First-principles data

Task: estimate the r2SCAN with spin–orbit coupling result for KSrCuBr4 (P21/m).
Answer: hole-band spin splitting 0.00 meV, valence-band spin-splitting coefficient α 0.00 eV Å, spin splitting Δ_CB 0.00 meV and CB spin-splitting coefficient α 0.00 eV Å

Q: What does r²SCAN give for ZrTaMn2Ir2Al2 (P-4m2)?
A: The mean atomic volume is 15 Å³/atom.